Calculated properties

Q: What does r²SCAN+rVV10 give for the Ag3SiSe4 (101) surface (I-42m) (Se termination above Ag)?
A: The work function Φ is 6.03 eV.

Task: estimate the DFT (r2SCAN) result for the orthorhombic Ti3Sn (010) surface (Ti termination above Sn).
Answer: work function Φ 4.01 eV

Task: estimate the DFT (r2SCAN) result for a (101)-oriented surface of Mn-Co-Al compound MnCo4Al5 (P4/mmm) (CoAl termination above CoAl and MnAl).
Answer: work function Φ 4.07 eV

Q: What does r²SCAN+rVV10 give for the ZrTiGe2Te2 (001) surface (P4mm) (Te termination above Ti)?
A: The work function Φ is 4.99 eV.

Q: What does DFT (r2SCAN) give for the Hf8C5N3 (10-11) surface (R-3m) (half a layer of Hf termination above C2N2)?
A: The work function Φ is 3.71 eV.

Task: estimate the DFT (r2SCAN) result for a (001)-oriented surface of lanthanum rhodium boride La2Rh5B4 (Fmmm) (half a layer of Rh termination above La).
Answer: work function Φ 3.57 eV

Q: What does DFT (r2SCAN) give for the (010) surface of Ni2GeSi (Pmc21) (ending in Si over Ni)?
A: The work function Φ is 4.53 eV.

Q: What does DFT (r2SCAN) give for a (100)-oriented surface of Zr-Ti-Ag compound Zr2TiAg (P4/mmm) (TiAg termination above 2 Zr)?
A: The work function Φ is 3.65 eV.

Q: What does DFT (r2SCAN) give for a (10-11)-oriented surface of lithium gallium germanide LiGaGe (P63mc) (half a layer of Li termination above Ga)?
A: The work function Φ is 3.73 eV.

Task: estimate the DFT (r2SCAN) result for a (110)-oriented surface of ytterbium manganese sulfide Yb2MnS4 (Fd-3m) (0.5 S (out of YbS2) termination above YbMnS2).
Answer: work function Φ 6.32 eV

Task: estimate the DFT (r2SCAN) result for a (211)-oriented surface of Fe-Pt compound Fe7Pt (Im-3m) (half a layer of Fe termination above Fe3Pt).
Answer: work function Φ 4.37 eV

Task: estimate the DFT (r2SCAN) result for the (11-1) surface of La2CuSbS6 (P21/c) (ending in 3 S over La).
Answer: work function Φ 5.04 eV

Task: estimate the DFT (r2SCAN) result for a (101)-oriented surface of Sc-Mg-Rh compound Sc3MgRh2 (P4/mmm) (ScMg termination above Sc).
Answer: work function Φ 3.35 eV

Q: What does DFT (r2SCAN) give for the (0001) surface of Ag6MnF12 (R-3) (ending in 3 F over 3 F and 3 Ag)?
A: The work function Φ is 6.41 eV.

Q: What does DFT (r2SCAN) give for the (10-11) surface of MnFe6Ga (P-6m2) (ending in 2 Fe over 2 Fe and FeGa)?
A: The work function Φ is 4.13 eV.

Q: What does r²SCAN+rVV10 give for a (101)-oriented surface of silver copper tin selenide Ag2CuSnSe4 (I-4) (Se termination above Cu, Se and Sn)?
A: The work function Φ is 5.88 eV.

Task: estimate the DFT (r2SCAN) result for a (110)-oriented surface of calcium gallium oxide Ca3GaO (Pm-3m) (0.5 Ca (out of 2 Ca) termination above CaGaO).
Answer: work function Φ 3.04 eV

Q: What does DFT (r2SCAN) give for the (101) surface of Ca3Ir2C (C2/c) (ending in Ca over Ir)?
A: The work function Φ is 3.01 eV.

Task: estimate the DFT (r2SCAN) result for a (100)-oriented surface of titanium sulfide Ti8S3 (C2/m) (Ti termination above Ti and Ti).
Answer: work function Φ 3.83 eV

Task: estimate the DFT (r2SCAN) result for a (110)-oriented surface of Gd-V-Al compound GdV2Al20 (Fd-3m) (GdVAl5 termination above 5 Al).
Answer: work function Φ 4.14 eV

Task: estimate the DFT (r2SCAN) result for the lanthanum platinum borocarbide (112) surface (I4/mmm) (B termination above LaPt2C).
Answer: work function Φ 3.73 eV

Task: estimate the DFT (r2SCAN) result for the thiospinel CuTi2S4 (100) surface (half a layer of Cu termination above Ti2S4).
Answer: work function Φ 4.93 eV

Task: estimate the DFT (r2SCAN) result for a (131)-oriented surface of scandium hafnium sulfide ScHf3S6 (C2/m) (ScHf3S6 termination above ScHf3S6).
Answer: work function Φ 3.70 eV

In the lab, Fe3O4 (magnetite) shows a work function of 4.05 eV (single crystal, 4.2 K, photothreshold, cleaved natural crystal, below Verwey transition, photoemission threshold).
Q: What does DFT (r2SCAN) give for the iron(II,III) oxide (101) surface (Imma) (Fe termination above Fe and 4 O)?
A: The work function Φ is 3.57 eV.